Computed values

HISS predicts that oxygen vacancy with incorporated hydrogen near the interface between amorphous ZrO2 and the amorphous Al2O3 beneath it (1.8 Å into the a-ZrO2 from interface 1) (remark: one site in one model; shallow levels aren't counted; the passivant doesn't stay bonded at the defect; its depth differs with its charge) has a stable charge with the Fermi level at the VBM of amorphous ZrO2 of 3 e and a stable charge with the Fermi level at the CBM of amorphous ZrO2 of 1 e.